- B1 barium telluride: HSE theoretical band gap 2.30 eV
- Co5Ni (P-62m): r2SCAN+rVV10 net moment 1.58 μB/atom
- FeCo7 (Fm-3m), (110) slab: r²SCAN surface energy 2.76 J/m2
- Ca4Ga2N (I41/amd): r²SCAN bulk modulus 49 GPa
- CaAl5 (P6/mmm): r²SCAN energy of formation -0.14 eV/atom
- BGSe (Pc): r²SCAN density 4.98 g/cm³, energy above competing phases 6 meV/atom, cohesive energy 3.63 eV/atom
- Ag2CdGeTe3Se (P1): r2SCAN+rVV10 net moment 0.00 μB/atom
- GaAlO2 (Ima2): r²SCAN density 4.21 g/cm³, energy above competing phases 298 meV/atom, cohesive energy 5.24 eV/atom
- Ba2Si5N8 (Pmn21), gap: HSE06, wavelength: 589, thickness: 500: r2SCAN with independent particles and HSE06's gap, at long wavelengths long-wave refractive index by independent particles 2.09, long-wave birefringence by independent particles 0.015
- Ca2La3Ge3 (P63/mcm), (10-10) slab: r²SCAN surface energy 0.90 J/m2
- MgCN2 (I-42d), (310) surface: r2SCAN+rVV10 surface energy 0.77 J/m2
- InTi4Se8 (R-3m): r2SCAN+rVV10 volume 23.9 Å³/atom